Calculated properties

Within r2SCAN+rVV10, Y4GeAsTe2 (space group P2/m) is found to have an Y-4d N(E<sub>F</sub>) per eV per Y atom of 0.43, a Ge-4s N(E<sub>F</sub>) per eV per Ge atom of 0.002, a Ge-4p N(E<sub>F</sub>) per eV per Ge atom of 0.081, an As-4s N(E<sub>F</sub>) per eV per As atom of 0.002, an As-4p N(E<sub>F</sub>) per eV per As atom of 0.049 and a Te-5s N(E<sub>F</sub>) per eV per Te atom of 0.002.
Within r2SCAN, Ba<sub>3</sub>Ca<sub>2</sub>Au<sub>4</sub>Zn<sub>2</sub> (space group P-3m1) is found to have an unscreened Drude plasma frequency ħω_p of 3.06 eV, an unscreened plasma energy (minimum over polarisation directions) of 2.55 eV, a lowest volume plasmon energy E<sub>p</sub> of 3.69 eV, a width of the transparency window above the plasmon of 0.00 eV, a plasmonic FOM (−Re ε/Im ε) at 633 nm of 1.0 and a solar absorptance α<sub>s</sub> (opaque) of 33 %.
Within r2SCAN, Sr2Au4Zn5 (space group Fmmm) is found to have a density of states at the Fermi level with spin-orbit coupling of 0.43 per eV per atom.
Within r2SCAN, Y<sub>2</sub>Rh<sub>5</sub>Zn<sub>5</sub> (space group Pmmm) is found to have a bulk resistivity times mean free path along the axis where the product is largest of 27.3 ×10⁻¹⁶ Ω m².
Within r2SCAN, Ni<sub>4</sub>CuSb (space group C2/m) is found to have a V<sub>zz</sub>(Cu) of 4.60 ×10²¹ V/m², an EFG asymmetry parameter η at the Cu site of 0.46, a Cu NQCC (absolute value) of 24.5 MHz, a highest pure quadrupole resonance frequency of copper of 12.7 MHz, a V<sub>zz</sub>(Sb) of 7.36 ×10²¹ V/m² and an EFG asymmetry parameter η at the Sb site of 0.45.
Within r2SCAN, Rh<sub>4</sub>GaGe<sub>3</sub> (space group R3) is found to have a L* of 77, a redness (a*) of -2, a CIELAB b* of 0.00 and a C*<sub>ab</sub> of 2.
Na2SnBr5 (space group Cmcm) was studied in r2SCAN+rVV10, where its DOS at E<sub>F</sub> equals 0.23 per eV per atom.
SrLa<sub>5</sub>Bi<sub>6</sub> (space group C2/m) was studied in r2SCAN+rVV10, where its Sr-4d N(E<sub>F</sub>) per eV per Sr atom equals 0.18, its La-5d N(E<sub>F</sub>) per eV per La atom equals 0.16, its La-4f N(E<sub>F</sub>) per eV per La atom equals 0.086, its Bi-6s N(E<sub>F</sub>) per eV per Bi atom equals 0.002 and its Bi-6p N(E<sub>F</sub>) per eV per Bi atom equals 0.53.
Within r2SCAN, Y<sub>2</sub>Fe<sub>5</sub>B<sub>4</sub> (space group Fmmm) is found to have an average QTAIM charge of Y of 1.69 e, an average QTAIM charge of Fe of 0.01 e and an average QTAIM charge of B of -0.85 e.
Within r2SCAN + SOC, Tl<sub>2</sub>Ge<sub>3</sub>Br<sub>8</sub> (space group C2/m) is found to have a valence-band spin splitting of 0.00 meV, a spin-splitting parameter α of the valence band of 0.00 eV Å, a conduction-band spin splitting of 0.00 meV and a conduction band spin splitting parameter α<sub>c</sub> of 0.00 eV Å.
Within r2SCAN, MgCoSn (space group P4/nmm) is found to have a shear modulus of 30.8 GPa, a tensile modulus of 80.1 GPa, a Poisson coefficient of 0.30, a ρ of 6.03 g/cm^3, a bulk modulus of elasticity of 67.0 GPa and a universal anisotropy of 2.0.
Within r2SCAN, Sc<sub>2</sub>Mg<sub>5</sub>Zr (space group I4/mmm) is found to have a net magnetic moment μ of 0.1 μB/atom.